DFT results

BeCd3S2Se2 [R3m], under biaxial strain of -0.5% in the (10-10) plane by GGA-PBEsol => frequency of the lowest Γ-point optical mode (negative values denote imaginary frequencies) 27.77 cm^-1
LaAgCdP2 [P3m1] by HSE06 hybrid DFT => computed Eg 1.19 eV
chalcopyrite silver gallium telluride by SOGGA => ΔEf -0.19 eV per atom [experiment: formation enthalpy -119.6 kJ/mol (298 K, EMF)]
Ta5Ru [C2/m] by PET-OMat-S (machine-learned potential) => ΔEf -0.20 eV per atom